DFT results

DFT (PBEsol) run on MgAgPdZn in Pmmm finished: bulk modulus = 112 GPa